According to r2SCAN, Ti3C in Immm has a nearest neighbours (Ti–C) of 2.09 Å.
According to r2SCAN, cubic V6RuPd in Pm-3, cubic has a nearest neighbours (V–V) of 2.35 Å, a nearest neighbours (V–Ru) of 2.65 Å and a nearest neighbours (V–Pd) of 2.67 Å.